DFT results

* monoclinic In$_{2}$Ga$_{2}$N$_{3}$As (Pm), neutral As-site vacancy (V$_{As}$), cell size N$_{atoms}$ = 32: DFT (PBE) mean outward shift of the defect site's first shell of neighbours -0.135 Å, largest shift of a host atom 0.435 Å
* monoclinic Co$_{4}$Pd$_{3}$ (C2/m), (100) surface plane, 5.2-Å-thick slab: MEAM (force field) surface energy 2.19 J/m2
* TaCu (R-3m): DFT-LDA density of states within about 0.2 eV of the Fermi level 0.785 states/eV per atom, mean Fermi velocity 5.167 10⁵ m/s
* YScIn2N4 (Cm): SevenNet-0 (machine-learned potential) formation energy -0.80 eV/atom
* In4TeSSe2 (Cm, #8), two-dimensional (2D) nanosheet, 2 layers: r2SCAN+rVV10 (remark: doubtful) electron affinity 4.72 eV
* Si (Ia-3), (001) surface, 13.3 Å film, hydrogen-capped: LAK electron affinity 3.92 eV
* SrMgSe2 (R-3m), Rb substituting for Sr, under -1.5% of biaxial strain in the (0001) plane ({111} on the underlying cubic axes), 1 in 7: PBEsol+D3 (remark: doubtful: it includes the strain energy of another functional's geometry) substitution energy 3.12 eV
* tetragonal HfZrO$_{4}$ (P$\bar{4}$m2): WC computed widest gap near the Fermi level 4.169 eV, computed gap between filled and empty levels 4.169 eV